r2SCAN meta-GGA predicts that Cd3AgPd2 (space group P4/mmm, no. 123) has a λ at the reflectance dip of 420 nm and a reflectivity at the bottom of the spectral dip of 42 %.